Simulation summary

[r2SCAN+D3(BJ)] BaSbSe2F [No. 14], Na substitutional on Ba (Na_Ba), 1 in every 8 substituted: energy of substitution = 4.49 eV
[MS0] γ-germanium(II) selenide, Au substitutional on Ge (Au_Ge) (site 1 of 2), 1 in every 16 substituted (remark: doubtful: it includes the strain energy of another functional's geometry): energy of substitution = 0.62 eV
[PET-OMAD-S (machine-learned potential)] HfPt2NiSi4 [Pm], Pd substituting for Pt (9-fold site), 1 in 8: energy of substitution = 0.28 eV
[DFT (r2SCAN)] Ta4MoSi3C8 [No. 156], Ge substitutional on C (Ge_C) (site 4 of 8), 1 in every 24 substituted: energy of substitution = 0.61 eV